First-principles data

[DFT-LDA] PtPdAuGa (P4mm): energy of formation = -0.43 eV per atom
[SevenNet-l3i5 (machine-learned potential)] Na3Mg4Y (P4/mmm): energy of formation = 0.06 eV per atom
[PET-OMat-S (machine-learned potential)] ordered TiSe0.75S0.25 (C2): energy of formation = -1.18 eV per atom
[r2SCAN meta-GGA] ordered Sr5N2Se0.5S1.5 (P1): energy of formation = -1.41 eV per atom
[revTPSS] AuSnSb (P-43m) (remark: doubtful: it includes the strain energy of another functional's geometry): energy of formation = -0.05 eV per atom
[mBEEF] Ge2BiSbTe6 (Cm) (remark: doubtful: it includes the strain energy of another functional's geometry): energy of formation = -0.04 eV per atom
[r2SCAN meta-GGA] SrCaPd2In4Si2 (C2): energy of formation = -0.50 eV per atom
[MS2] SbS (P-3m1) (remark: doubtful: it includes the strain energy of another functional's geometry): energy of formation = -0.16 eV per atom
[MACE-MPA-0 (machine-learned potential)] Sr3Lu4O9 (R3): energy of formation = -3.46 eV per atom
[r2SCAN meta-GGA] ordered Sc3Zr0.5Ti0.5O (Cm): energy of formation = -1.24 eV per atom
[TPSS] Ga7P4Sb3 (R3m) (remark: doubtful: it includes the strain energy of another functional's geometry): energy of formation = -0.21 eV per atom
[PET-OMat-S (machine-learned potential)] HgSnSeTe (R3m) (remark: doubtful: it includes the strain energy of another functional's geometry): energy of formation = -0.18 eV per atom